With r2SCAN, we obtain for ScPd$_2$Sb (space group #194) a DOS near E$_F$ (about ±0.4 eV) of 0.536 states/eV per atom and an energy difference ΔE with respect to the Fm$\bar{3}$m phase of 22.37 meV/atom.

Calculations on tetragonal Mo5Si3 (space group I4/mcm) (at 2 GPa) with r2SCAN yield a DOS near E$_F$ (about ±0.4 eV) of 0.603 states/eV per atom.

With HSE06, we obtain for W$_2$V$_2$STe$_7$ (space group #156) (ε$_{biax}$ = +1% in the (0001) plane) a DOS near E$_F$ (about ±0.4 eV) of 0.101 states/eV per atom, a spin polarization P close to the Fermi level of 18.14 % and a maximum local spin moment of 1.476 Bohr magnetons.

Calculations on CoNiSi4 (space group Pmmn) (-1.5% biaxial strain in the (100) plane) with WC yield a DOS near E$_F$ (about ±0.4 eV) of 0.194 states/eV per atom, a strain-induced change in total energy of 6.008 meV/atom and a ⟨σ$_∥$⟩ (tension positive) of -5.324 GPa.